Simulation summary

crystal & case & method & remark & result \\
\hline
hydroxylated rutile SnO2(110), with 4.7 terminal OH and 4.7 bridging OH per nm² & reaction O-H* + Sn(NMe2)4 → O-Sn(NMe2)3* + HNMe2 (first ligand exchange), 1.29 nm² cell & r2SCAN+rVV10 & other bonds change too; sensitive to the slab's thickness & Sn-O internuclear distance across the new bond in the optimized product structure 2.04 Å \\
NiSi(111), Ni/Si-terminated: cyclo[C(CCH$_{3}$)CCHCHCH]* → cyclo[C(CCH$_{3}$)CCCHCH]* + H* & - & optB88-vdW//rev-vdW-DF2 & the same calculation in rev-vdW-DF2 missed its lab check & barrier height from the adsorbed reactant to the transition state 0.79 eV \\
bare Si(001)-(2×1) surface, biaxial strain −3.0% & reaction Al (second layer) + Si (top layer) → Al (top layer) + Si (second layer) (direct exchange between the top two layers; the two bonded atoms swap places directly, with no adatom or vacancy to help), surface cell area 2.22 nm² & HSE06-D3(BJ)//r2SCAN+rVV10 & not checked against measurements; its electronic state is in doubt; the reference surface relaxed to a lower form & activation energy 1.22 eV; reverse barrier from an intermediate 1.64 eV \\
the gas-phase ligand exchange Ir(EtCp)(chd) + AlCl3 → Ir(chd)Cl + Al(EtCp)Cl2 & chd: 1,3-cyclohexadiene & r2SCAN-D4//ωB97X-D3(BJ) & not checked against measurements & ΔH$_{rxn}$ at 298 K 136.4 kJ/mol \\